DFT results

Task: estimate the LC-ωPBE-D3(BJ)/SMD//B3LYP-D4 result for the attack of two HF molecules in water that cleaves the Zr–O bond of Zr(OH)₃-OZr(OH)₃ (a molecular model of ZrO₂) (pathway with the new ligand coordinating to the metal first, 3 additional explicit waters, preformed etchant complex at 1 mol/L) (remark: this method missed its lab check; the metal has fewer neighbors than in many solids, so may react far more easily than its film; the metal may hold too few waters; ωB97M-V's barriers on metals are below measured ones; forms with a further bridge, which can be much lower, were left out).
Answer: Gibbs energy barrier at 25 °C (largest rise from the reactants or any minimum reached first) 51.8 kJ/mol and log10 of the Eyring rate per bond in s⁻¹ (25 °C, 1 mol/L of preassociated etchant) 3.7

Q: What does ωB97M-V/C-PCM//B3LYP-D4 give for the aqueous oxidation of the Si-Ge bond of SiH2(GeH3)-GeH3 (a cluster model of SiGe) by H2O2 (3 further explicit waters, etchant at 1 mol/L, multistep oxidation) (remark: this method missed its lab check; ωB97M-V's barriers for Ge and SiGe are far above those from measured etch rates)?
A: The Gibbs energy barrier at 25 °C (largest rise from the reactants or any minimum reached first) is 137.3 kJ/mol and the log10 of the Eyring rate per bond in s⁻¹ (25 °C, 1 mol/L of etchant) is -11.3.

Task: estimate the ωB97M-V/C-PCM//B3LYP-D4 result for the aqueous cleavage of the Si-O bond of SiF3-OSi(CH3)3 (a cluster model of a silylated oxide or low-k film) by HF2⁻ (3 further explicit waters, etchant at 1 mol/L, an alternative to the lowest path found, associative path) (remark: this method missed its lab check; rough, as a constrained structure stands in for a saddle).
Answer: Gibbs energy barrier at 25 °C (largest rise from the reactants or any minimum reached first) 41.9 kJ/mol

Q: What does PBE0-D3(BJ)/SMD//B3LYP-D4 give for aqueous-phase Si–Si bond scission by water (aided by NH₃) in the Si(SiH₃)F₂-SiH₃ cluster model of Si (associative alternative to the lowest reaction path identified, at 1 M etchant with 3 more explicit waters) (remark: this method missed its lab check)?
A: The Gibbs energy barrier at 25 °C (largest rise from the reactants or any minimum reached first) is 49.7 kJ/mol.

Task: estimate the ωB97M-V/C-PCM//B3LYP-D4 result for the aqueous cleavage of the B-O bond of B(OH)2-OSi(OH)3 (a cluster model of borosilicate glass) by water (helped by NH4⁺) (3 additional explicit H₂O, etchant at 1 mol L⁻¹, associative reaction path) (remark: this method missed its lab check).
Answer: Gibbs energy barrier at 25 °C (largest rise from the reactants or any minimum reached first) 68.6 kJ/mol and log10 of the Eyring rate per bond in s⁻¹ (25 °C, 1 mol/L of etchant) 0.8

Task: estimate the r2SCAN-D4/SMD//B3LYP-D4 result for the aqueous B(OH)₂-OB(OH)₂ + H₃PO₄ reaction (B–O cleavage, B₂O₃ cluster model) (3 additional explicit H₂O, etchant at 1 mol L⁻¹, associative reaction path) (remark: this method missed its lab check).
Answer: Gibbs energy barrier at 25 °C (largest rise from the reactants or any minimum reached first) 39.4 kJ/mol and log10 of the Eyring rate per bond in s⁻¹ (25 °C, 1 mol/L of etchant) 5.9

Task: estimate the PBE0-D3(BJ)/SMD//B3LYP-D4 result for the aqueous cleavage of the Si-O bond of SiH2(OH)-OSiH3 (a cluster model of hydrogen silsesquioxane) by F⁻ (3 further explicit waters, etchant at 1 mol/L, associative path) (remark: this method missed its lab check; rough, as its top isn't a saddle).
Answer: Gibbs energy barrier at 25 °C (largest rise from the reactants or any minimum reached first) 57.1 kJ/mol and log10 of the Eyring rate per bond in s⁻¹ (25 °C, 1 mol/L of etchant) 2.8

Task: estimate the LC-ωPBE-D3(BJ)/SMD//B3LYP-D4 result for the Si(NHSiH₃)₂(OH)-OSiH₃ + F⁻ reaction in water (Si–O cleavage, silicon oxynitride cluster model) (3 additional explicit H₂O, etchant at 1 mol L⁻¹, associative reaction path) (remark: this method missed its lab check).
Answer: Gibbs energy barrier at 25 °C (largest rise from the reactants or any minimum reached first) 81.0 kJ/mol and log10 of the Eyring rate per bond in s⁻¹ (25 °C, 1 mol/L of etchant) -1.4

Q: What does DLPNO-CCSD(T)/CBS//B3LYP-D4 plus ωB97M-V/SMD solvation give for the aqueous Si(OSiH₃)₂F-OSiH₃ + HF reaction (Si–O cleavage, SiO₂ cluster model) (3 additional explicit H₂O, etchant at 1 mol L⁻¹, associative reaction path) (remark: this method missed its lab check)?
A: The Gibbs energy barrier at 25 °C (largest rise from the reactants or any minimum reached first) is 51.4 kJ/mol and the log10 of the Eyring rate per bond in s⁻¹ (25 °C, 1 mol/L of etchant) is 3.8.

Task: estimate the ωB97M-V/C-PCM//B3LYP-D4 result for the breaking of the Si–N linkage by the OH⁻ ion in water for hydrogen-rich nitride or polysilazane modeled as the SiH₂(NH₂)-NHSiH₃ cluster (3 additional explicit H₂O, etchant at 1 mol L⁻¹, associative reaction path) (remark: this method missed its lab check; ωB97M-V's Si-N barriers are far below those from measured etch rates).
Answer: Gibbs energy barrier at 25 °C (largest rise from the reactants or any minimum reached first) 47.1 kJ/mol and log10 of the Eyring rate per bond in s⁻¹ (25 °C, 1 mol/L of etchant) 4.6

Task: estimate the r2SCAN-D4/SMD//B3LYP-D4 result for Si–O bond cleavage in Si(OH)₂F-OH by F⁻ in aqueous solution (3 additional explicit H₂O, etchant at 1 mol L⁻¹, associative reaction path) (remark: this method missed its lab check).
Answer: Gibbs energy barrier at 25 °C (largest rise from the reactants or any minimum reached first) 65.3 kJ/mol and log10 of the Eyring rate per bond in s⁻¹ (25 °C, 1 mol/L of etchant) 1.3

Task: estimate the LC-ωPBE-D3(BJ)/SMD//B3LYP-D4 result for Si-O bond breaking by acid hydrolysis (H₃O⁺, aqueous) in the Si(OH)₂F-OSiH₃ cluster model of SiO₂ (1 further explicit water, etchant at 1 mol/L, associative path) (remark: this method missed its lab check; a structure keeps a stray imaginary mode; with so few waters the separated reactants lie too high, so the etchant seems too reactive).
Answer: Gibbs energy barrier at 25 °C (largest rise from the reactants or any minimum reached first) 84.1 kJ/mol and log10 of the Eyring rate per bond in s⁻¹ (25 °C, 1 mol/L of etchant) -1.9

Q: What does PBE0-D3(BJ)/SMD//B3LYP-D4 give for the aqueous cleavage of the Si-F bond of SiH(SiH3)2-F (a cluster model of silicon after a halogen's etch) by water (helped by HF) (3 further explicit waters, etchant at 1 mol/L, direct path with no adduct) (remark: this method missed its lab check)?
A: The Gibbs energy barrier at 25 °C (largest rise from the reactants or any minimum reached first) is 66.4 kJ/mol and the log10 of the Eyring rate per bond in s⁻¹ (25 °C, 1 mol/L of etchant) is 1.2.

Task: estimate the r2SCAN-D4/SMD//B3LYP-D4 result for the acid hydrolysis of the Si–C bond in Si(CH₂SiH₃)(OH)₂-CH₂SiH₃ (a cluster model of SiC or SiCO) by H₃O⁺ in aqueous solution (1 M etchant, +3 explicit H2O, direct reaction, no adduct formed) (remark: this method missed its lab check; a lower path may exist; probably too high, as the hydronium must stay beside the bond).
Answer: Gibbs energy barrier at 25 °C (largest rise from the reactants or any minimum reached first) 148.1 kJ/mol and log10 of the Eyring rate per bond in s⁻¹ (25 °C, 1 mol/L of etchant) -13.2

Task: estimate the LC-ωPBE-D3(BJ)/SMD//B3LYP-D4 result for the aqueous cleavage of the Si-N bond of SiF-NH at a corner of the cage Si4(NH)6, whose other corners bear H (a cluster model of silicon nitride) by H3PO4 (3 further explicit waters, etchant at 1 mol/L, an alternative to the lowest path found, associative path) (remark: this method missed its lab check; ωB97M-V's Si-N barriers are far below those from measured etch rates).
Answer: Gibbs energy barrier at 25 °C (largest rise from the reactants or any minimum reached first) 25.4 kJ/mol

Q: What does ωB97M-V/C-PCM//B3LYP-D4 give for Si–O bond cleavage by H₃PO₄ in the low-k organosilicate cluster model Si(CH₃)(OH)₂-OSi(OH)₃ in aqueous solution (1 M etchant, 3 more waters treated explicitly, direct channel with no intermediate adduct, distinct from the lowest-lying path found) (remark: this method missed its lab check)?
A: The Gibbs energy barrier at 25 °C (largest rise from the reactants or any minimum reached first) is 85.0 kJ/mol.

Q: What does ωB97M-V/SMD//B3LYP-D4 give for the aqueous cleavage of the Si-H bond of Si(SiH3)(CH3)(OH)-H (a cluster model of silicon with carbon) by OH⁻ (3 additional explicit H₂O, etchant at 1 mol L⁻¹, associative reaction path) (remark: this method missed its lab check)?
A: The Gibbs energy barrier at 25 °C (largest rise from the reactants or any minimum reached first) is 53.6 kJ/mol, the log10 of the Eyring rate per bond in s⁻¹ (25 °C, 1 mol/L of etchant) is 3.4 and the log10 of the second-order Eyring rate constant per bond in L mol⁻¹ s⁻¹ (25 °C, dilute limit) is 4.6.

Q: What does LC-ωPBE-D3(BJ)/SMD//B3LYP-D4 give for the aqueous cleavage of the Si-O bond of Si(OH)2F-OSi(OH)3 (a cluster model of SiO2) by NH2OH (by its O) (3 further explicit waters, etchant at 1 mol/L, an alternative to the lowest path found, associative path) (remark: this method missed its lab check)?
A: The Gibbs energy barrier at 25 °C (largest rise from the reactants or any minimum reached first) is 74.8 kJ/mol.

Q: What does ωB97M-V/C-PCM//B3LYP-D4 give for OH⁻-induced splitting of the Zr–N bond in the oxidized zirconium nitride surface model ZrF₃-NHZr(OH)₃ under aqueous conditions (hydrolysis reaction, 3 additional explicit waters, etchant concentration 1 mol/L) (remark: this method missed its lab check; the metal has fewer neighbors than in many solids, so may react far more easily than its film; the metal may hold too few waters; ωB97M-V's barriers on metals are below measured ones; forms with a further bridge, which can be much lower, were left out)?
A: The Gibbs energy barrier at 25 °C (largest rise from the reactants or any minimum reached first) is 45.1 kJ/mol and the log10 of the Eyring rate per bond in s⁻¹ (25 °C, 1 mol/L of etchant) is 4.9.

Q: What does ωB97M-V/SMD//B3LYP-D4 give for OH⁻-mediated Si–N bond scission in the SiCN model cluster Si(OH)₃-NHSi(CH₃)₃ in water (associative alternative to the lowest reaction path identified, at 1 M etchant with 3 more explicit waters) (remark: this method missed its lab check; ωB97M-V's Si-N barriers are far below those from measured etch rates)?
A: The Gibbs energy barrier at 25 °C (largest rise from the reactants or any minimum reached first) is 60.8 kJ/mol.

Q: What does LC-ωPBE-D3(BJ)/SMD//B3LYP-D4 give for the aqueous scission of the silicon–oxygen bond in Si(OSiH₃)₂F-OSiH₃ (a molecular model for SiO₂) by H₃PO₄ in the presence of H₃O⁺ (3 extra explicit H2O, [preassociated etchant] = 1 M, associative mechanism) (remark: this method missed its lab check)?
A: The Gibbs energy barrier at 25 °C (largest rise from the reactants or any minimum reached first) is 57.1 kJ/mol and the log10 of the Eyring rate per bond in s⁻¹ (25 °C, 1 mol/L of preassociated etchant) is 2.8.

Q: What does ωB97M-V/SMD//B3LYP-D4 give for the aqueous-phase H₂O₂ oxidation of the Si(OH)₃-SiH₃ cluster model of Si at its Si-Si bond (reactants plus 6 explicit H2O, etchant conc. 1 M, multistep oxidative route) (remark: this method missed its lab check)?
A: The Gibbs energy barrier at 25 °C (largest rise from the reactants or any minimum reached first) is 94.5 kJ/mol, the log10 of the Eyring rate per bond in s⁻¹ (25 °C, 1 mol/L of etchant) is -3.8 and the log10 of the second-order Eyring rate constant per bond in L mol⁻¹ s⁻¹ (25 °C, dilute limit) is -3.8.

Task: estimate the DLPNO-CCSD(T)/CBS//B3LYP-D4 plus ωB97M-V/SMD solvation result for the wet-etch reaction in which aqueous F⁻ breaks the Si-Si bond of silicon modeled as a Si(OH)₃-SiH₃ cluster (4 additional explicit H₂O, etchant at 1 mol L⁻¹, associative reaction path) (remark: this method missed its lab check).
Answer: Gibbs energy barrier at 25 °C (largest rise from the reactants or any minimum reached first) 49.9 kJ/mol and log10 of the Eyring rate per bond in s⁻¹ (25 °C, 1 mol/L of etchant) 4.0

Task: estimate the LC-ωPBE-D3(BJ)/SMD//B3LYP-D4 result for the aqueous cleavage of the Si-O bond of Si(CH3)3-OSi(OH)3 (a cluster model of a silylated oxide or low-k film) by water (helped by ethylenediamine) (3 additional explicit H₂O, etchant at 1 mol L⁻¹, associative reaction path) (remark: this method missed its lab check).
Answer: Gibbs energy barrier at 25 °C (largest rise from the reactants or any minimum reached first) 87.6 kJ/mol and log10 of the Eyring rate per bond in s⁻¹ (25 °C, 1 mol/L of etchant) -2.6